Calculated properties

amorphous Al2O3 surface with OH at an areal density of 7.2 nm⁻², Al atom (in C6H19AlN3; bonded to 3 N, and to O of the surface) of reacted Al(NMe2)3 (turned into C6H19AlN3 (with H from the slab, on Al and O)), coverage 0.90 per nm² | r2SCAN ΔSCF on r2SCAN+rVV10 geometries (remark: not checked against measurements; one small patch, and a learned potential made the glass; the surface is metastable, as it has a lower form; other products may be lower) | core-level Al 2p3/2 binding-energy shift (relative to Al bonded to 3 N in gaseous Al(NMe2)3) 0.58 eV | initial-state part of the Al 2p3/2 shift (relative to Al bonded to 3 N in gaseous Al(NMe2)3) 1.30 eV | final-state (screening) part of the Al 2p3/2 shift (relative to Al bonded to 3 N in gaseous Al(NMe2)3) -0.72 eV